Compound	Theory	Remark	TS enthalpy at 298 K relative to separated reactants (singlet pathway, step 1 of 2) [kJ/mol]
gas-phase silyl group transfer between Pt(CH₂CHCH₂)₂ and Si₂H₆ producing Pt(CH₂CHCH₂)(SiH₃) and SiH₃CH₂CHCH₂	ωB97M-V//ωB97X-D3(BJ)	not checked against measurements	39.9